Simulation summary

Mg2CuGeO4 in Cm; DFT-PBE; a: 4.298 Å; b: 4.198 Å; c lattice constant: 9.687 Å; calculated density: 4.837 g cm⁻³; mean NN distance: 2.029 Å; lattice angle β of the conventional cell: 102.3 degrees
Li2MnVO5 in No. 129; PBE+U; a: 6.558 Å; c lattice constant: 4.837 Å
NaCdNi2F7 in No. 74; PBE+U; a: 7.251 Å; b: 7.407 Å; c lattice constant: 10.38 Å
MnCoPd3Ni3 in No. 115, -2% (001) biaxial strain; DFT-PBE; a: 3.654 Å; c lattice constant: 7.700 Å; calculated density: 9.841 g cm⁻³; mean NN distance: 2.562 Å; smallest first-neighbour distance of palladium: 2.579 Å; maximum first-shell Pd–neighbour separation r_max: 2.769 Å
ZrPtGe2 in No. 31, +3.6% (010) biaxial strain; DFT-PBEsol; a: 4.220 Å; b: 5.893 Å; c lattice constant: 5.742 Å; calculated density: 10.04 g cm⁻³; mean NN distance: 2.625 Å; smallest first-neighbour distance of zirconium: 2.777 Å
BaSrTi2O6 in Pm, +0.8% biaxial strain in the (100) plane; DFT-PBEsol; a: 3.924 Å; b: 3.962 Å; c lattice constant: 7.976 Å; calculated density: 5.580 g cm⁻³; mean NN distance: 2.069 Å; smallest first-neighbour distance of titanium: 1.835 Å
WMoS4 in P-3m1; PBE+D3(BJ); a: 3.151 Å; c lattice constant: 24.20 Å; calculated density: 6.513 g cm⁻³; mean NN distance: 2.403 Å; smallest first-neighbour distance of sulfur: 2.399 Å; maximum first-shell S–neighbour separation r_max: 2.407 Å
Hf3V2Ru2In4 in No. 55; DFT-PBE; a: 7.484 Å; b: 17.22 Å; c lattice constant: 3.213 Å